Computed values

According to r2SCAN, the In-Ga-Sn compound InGa2Sn [Cmcm, no. 63] has a partial DOS of In 5s states at EF per eV and In atom of 0.12, a partial DOS of In 5p states at EF per eV and In atom of 0.27, a partial DOS of Ga 4s states at EF per eV and Ga atom of 0.11, a partial DOS of Ga 4p states at EF per eV and Ga atom of 0.26, a partial DOS of Sn 5s states at EF per eV and Sn atom of 0.076 and a partial DOS of Sn 5p states at EF per eV and Sn atom of 0.36.